rev-vdW-DF2//r2SCAN+rVV10 predicts that the reaction O-SiH(NMe2)2* + OH → O-Si(NMe2)2(OH)* + H (ligand's substitution by a radical; following O-H* + SiH(NMe2)3 → O-SiH(NMe2)2* + HNMe2; the grafted Si is bonded to one O of the surface) on α-cristobalite SiO<sub>2</sub>(101) with 4.9 Q3 silanols (single Si-OH) per nm² (periodic surface cell, 1.63 nm²) (remark: not checked against measurements; a higher saddle may lie on the way; depends on whether the radical takes a hydrogen bond) has a transition state energy with respect to the isolated reactants of -1.78 eV, a reverse activation energy from the adsorbed products of 0.00 eV and a ΔE‡_overall, largest rise from any state to a subsequent one, desorption step included of 0.27 eV. optB88-vdW//r2SCAN+rVV10 predicts that the reaction Ru(dmbd)(CO)3 → Ru(dmbd)(CO)2* + CO* (Ru(dmbd)(CO)3 = tricarbonyl(2,3-dimethylbutadiene)ruthenium) at a full inhibitor layer of acetylacetone (enol) (bound by Hacac → C5H7O2* + ½ H2; 2.5 per nm²) on pristine Ru(0001) (simulation cell cross-section 1.57 nm²) (remark: not checked against measurements; the inhibitors move aside, over an unknown barrier; the top may be a constrained point on the way into the layer) has a TS energy relative to separated reactants of 0.84 eV. r2SCAN+rVV10 gives the reaction Hf(NMe2)4 → Hf(NMe2)3* + NMe2* (Hf(NMe2)4 = tetrakis(dimethylamido)hafnium) at a full inhibitor layer of butanethiol (bound by BuSH → C4H9S* + ½ H2; 5.9 per nm²), less one molecule per cell, on pristine Mo(110) (simulation cell cross-section 1.54 nm²) (remark: not checked against measurements; a surface atom is drawn up, over an unknown barrier; from a constrained structure, not a true saddle) a TS energy relative to separated reactants of 5.69 eV, an activation barrier relative to the adsorbed state of 6.27 eV and an E<sub>TS</sub>(inhibited) − E<sub>TS</sub>(uninhibited), each at its best site of 8.89 eV. HSE06-D3(BJ)//r2SCAN+rVV10 predicts that the reaction [C2H3O2]* + WF6 → F* + [C2H3O2]WF5* at a full inhibitor layer of acetic acid (bound by AcOH + OH* → C2H3O2* + H2O; 5.4 per nm²) on a-Al<sub>2</sub>O<sub>3</sub> with an OH site density of 7.2 sites/nm² (simulation cell cross-section 1.11 nm²) (remark: not checked against measurements; an unconfirmed saddle; one patch of a glass that a learned potential made; other bonds change too; the reference layer relaxed to a lower form; the slab has a lower form) has a TS energy relative to separated reactants of 1.12 eV and an activation barrier relative to the adsorbed state of 1.57 eV. r2SCAN+rVV10 gives the reaction [C2H3O2]* + HfCp2Me2 → Me* + [C2H3O2]Hf(C5H5)2Me (HfCp2Me2 = bis(cyclopentadienyl)dimethylhafnium) at a full inhibitor layer of acetic acid (bound by AcOH + NH2* → C2H3O2* + NH3; 4.3 per nm²) on amorphous Si3N4 with 4.3 NH2 and 4.3 NH per nm² (1.16 nm² cell) (remark: not checked against measurements; from a constrained structure, not a true saddle; its edge-sharing tetrahedra may be unusually reactive; one patch of a glass that a learned potential made; other bonds change too; the slab has a lower form; the true top may be higher) a TS energy relative to separated reactants of 1.67 eV and an activation barrier relative to the adsorbed state of 2.52 eV. rev-vdW-DF2 on r2SCAN+rVV10 geometries predicts that the reaction Si-O + H2O → Si-OH + H-O of one molecule with one Si-O bond in amorphous-phase Y<sub>2</sub>Si<sub>2</sub>O<sub>7</sub> (attack at Si with 4 O nearest neighbors, breaking a typical 1.64 Å bond to O, which has 1 Si and 2 Y neighbors and bond angles of 97° and 124° with that bond) (remark: barely checked against measurements; a learned potential made the glass; other bonds change too; probably about 0.2 eV too low, to judge by coupled cluster on molecules; the search is unsure in glasses with a metal; the highest of 2 saddles; a higher saddle may lie on the way) has an energy of the activated complex relative to the free gas and the bare glass of 1.58 eV. optB88-vdW//r2SCAN+rVV10 gives the reaction MoOCl4 → MoOCl3* + Cl* at a full inhibitor layer of butanethiol (bound by BuSH → C4H9* + S* + ½ H2; 2.7 per nm²) on pristine W(110) (simulation cell cross-section 1.48 nm²) (remark: not checked against measurements; an unconfirmed saddle; the inhibitors move aside, over an unknown barrier) a TS energy relative to separated reactants of -1.85 eV and an activation barrier relative to the adsorbed state of 0.44 eV. PBE0-D3(BJ) on r2SCAN+rVV10 geometries gives the reaction Si-O + NH3 → Si-NH2 + H-O of one molecule with one Si-O bond in Si<sub>28</sub>B<sub>6</sub>P<sub>4</sub>O<sub>75</sub> model of BPSG with three B and two P for every 14 Si (at one 1.66 Å bond selected for a low transition-state energy, attacked Si coordinated by 4 O, leaving O by 1 P and 1 Si, Si–O–P angle 123°) (remark: barely checked against measurements; the glass is a bond-switching model; other bonds change too; probably about 0.2 eV too low, to judge by coupled cluster on molecules; includes a lasting rearrangement of the glass) an energy of the activated complex relative to the free gas and the bare glass of 0.18 eV. optB88-vdW//r2SCAN+rVV10 gives the reaction AlMe2(OiPr) → AlMe(OiPr)* + Me* (AlMe2(OiPr) = isopropoxodimethylaluminium) on a-HfO<sub>2</sub> with an OH site density of 6.7 sites/nm² (simulation cell cross-section 1.19 nm²) (remark: r2SCAN+rVV10 missed its lab check on barriers; one patch of a glass that a learned potential made) a TS energy relative to separated reactants of -1.75 eV. r2SCAN on r2SCAN+rVV10 geometries gives the reaction Si-N + H2O → Si-OH + H-N of one molecule with one Si-N bond in SiN:H (amorphous, H content 20 at.%, model Si<sub>44</sub>N<sub>62</sub>H<sub>26</sub>) (lowest identified by screening such bonds) (remark: barely checked against measurements; the glass is a bond-switching model; probably about 0.2 eV too low, to judge by coupled cluster on molecules; includes a lasting rearrangement of the glass) an energy of the activated complex relative to the free gas and the bare glass of 0.14 eV. rev-vdW-DF2//r2SCAN+rVV10 predicts that the reaction [C4H9O3P]H* + Mo(NtBu)2(NMe2)2 → [C4H9O3P]Mo(NtBu)2(NMe2)* + HNMe2 (Mo(NtBu)2(NMe2)2 = bis(tert-butylimido)bis(dimethylamido)molybdenum) at a full inhibitor layer of butylphosphonic acid (bound by BuPO3H2 → PC4H10O3* + ½ H2; 5.6 per nm²), less one molecule per cell, on TiN (100), bare (simulation cell cross-section 1.78 nm²) (remark: not checked against measurements; from a constrained structure, not a true saddle) has a TS energy relative to separated reactants of 4.23 eV and an activation barrier relative to the adsorbed state of 4.88 eV. r2SCAN+rVV10 gives the reaction [C5H14NSi]* + MoO2Cl2 → Cl* + [C5H14NSi]MoO2Cl* at a full inhibitor layer of (dimethylamino)trimethylsilane (bound by SiMe3(NMe2) → SiC5H14N* + ½ H2; 1.8 per nm²) on bare Pt(111) (1.67 nm² cell) (remark: not checked against measurements; the top may be a constrained point on the way into the layer) a TS energy relative to separated reactants of -0.34 eV. r2SCAN+rVV10 predicts that the reaction Ru(EtCp)2 → C14H17Ru* + H* (by C-H scission; Ru(EtCp)2 = bis(ethylcyclopentadienyl)ruthenium) at a full inhibitor layer of methanesulfonic acid (bound by MeSO3H → CH3SO3* + ½ H2; 5.4 per nm²), less one molecule per cell, on pristine Cu(111) (simulation cell cross-section 1.48 nm²) (remark: not checked against measurements; the inhibitors move aside, over an unknown barrier; the reference layer relaxed to a lower form) has a TS energy relative to separated reactants of 0.96 eV, an activation barrier relative to the adsorbed state of 1.80 eV, an E<sub>TS</sub>(inhibited) − E<sub>TS</sub>(uninhibited), each at its best site of 1.00 eV and a reaction energy before product desorption, relative to the separated reactants of 0.28 eV. rev-vdW-DF2 on r2SCAN+rVV10 geometries gives the reaction Si-C + H2 → Si-H + H-C of one molecule with one Si-C bond in H-free a-SiO_xC_y with 9 at.% C (cell composition Si<sub>42</sub>C<sub>10</sub>O<sub>64</sub>) (for a representative 1.89 Å bond between the Si under attack (bound to 3 O, 1 C) and the leaving-group C (bound to 4 Si, at 107°, 114° and 117° to the bond)) (remark: barely checked against measurements; the glass is a bond-switching model; other bonds change too; probably about 0.2 eV too low, to judge by coupled cluster on molecules) an energy of the activated complex relative to the free gas and the bare glass of 3.17 eV and an E<sub>a</sub> (from the molecule's lowest state next to the bond) of 3.32 eV. rev-vdW-DF2//r2SCAN+rVV10 gives the reaction HfCp2Cl2 → Hf(C5H5)2Cl* + Cl* (HfCp2Cl2 = dichlorobis(cyclopentadienyl)hafnium) on hydroxylated m-ZrO<sub>2</sub>(-111) with 4.5 bridging OH/nm² (simulation cell cross-section 1.33 nm²) (remark: r2SCAN+rVV10 missed its lab check on barriers) a TS energy relative to separated reactants of -1.16 eV. rev-vdW-DF2 on r2SCAN+rVV10 geometries gives the reaction Si-H + H2 → Si-H + H2 of one molecule with one Si-H bond in a-Si:H with C_H = 10 at.% (simulation cell: H<sub>12</sub>Si<sub>108</sub>) (for a typical Si–H bond of 1.5 Å, d(Si–H) = 1.50 Å and d(Si–Si) = 2.38, 2.39, 2.41 Å at the attacked Si, departing H coordinated to 1 Si) (remark: barely checked against measurements; a learned potential made the glass; other bonds change too; some cells of the glass have a lower form; probably about 0.2 eV too low, to judge by coupled cluster on molecules) an energy of the activated complex relative to the free gas and the bare glass of 2.39 eV.